Calculated properties

zirconium titanium niobium nitride (ZrTi3NbN5) [I4mm], +3% equibiaxial strain in (001) | LDA (VWN) | density of states within about 0.2 eV of the Fermi energy 0.478 states/eV per atom